DFT results

Within PET-OMAD-S (machine-learned potential), a (11-20) slab of cadmium tin arsenide in R-3m (d_slab = 7.9 Å) is found to have a surface energy of 0.58 J/m2.
Within PET-MAD-S 1.6 (machine-learned potential), the (11-20) surface of InGaNAs in R3m (5.6 Å film) is found to have a surface energy of 0.21 J/m2.
The (100) surface of C54 TiGe2 in Fddd (6.2 Å film) was studied in MACE-MPA-0 (machine-learned potential), where its surface energy equals 1.47 J/m2.
The (010) surface of GdYGe2 in Amm2 (4.3 Å film) was studied in PBEsol, where its surface energy equals 1.79 J/m2.